[r²SCAN+D3(BJ)] orthorhombic carbon disulfide (Cmce), P = 0.5 GPa: median photon energy hν for optical transitions = 4.324 eV
[DFT-HSE06] orthorhombic SnGaZn2 (Pmma) (remark: doubtful): density of states N(E) averaged over approximately EF ± 0.2 eV = 0.278 states/eV per atom
[r²SCAN-L] Ga5Al2Sb7 (I-4m2) (remark: doubtful: it includes the strain energy of another functional's geometry): formation energy per atom = -0.2 eV per atom
[DFT-PBEsol] trigonal TaCa5Sb3O15 (P3m1): calculated direct band gap = 1.521 eV